{"compound": "near-interface O dangling bond bonded to two Al for a-Al2O3 on 1L-MoS2", "system": "1.3 Å deep in a-Al2O3, measured from interface 1", "method": "r²SCAN+rVV10", "remark": "one site in one model; the defect moves or rebonds away from this site; includes a wider rearrangement of the stack; its depth differs with its charge; the same calculation in HSE06 missed its lab check", "trap level E_t(+1/-1) measured from E_V of the MoS2 monolayer [eV]": 0.33}
{"compound": "Mo vacancy near the interface of amorphous SiO2 on monolayer MoS2", "system": "3.1 Å into monolayer MoS2 from interface 1, site bonded to 6 S", "method": "TASK", "remark": "one site in one model; includes a wider rearrangement of the stack; the carrier is trapped on other atoms nearby; a broken-symmetry spin state; the same calculation in HSE06 missed its lab check", "trap level E_t(0/-1) measured from E_V of the MoS2 monolayer [eV]": 1.10, "trap level E_t(-1/-2) measured from E_V of the MoS2 monolayer [eV]": 1.28}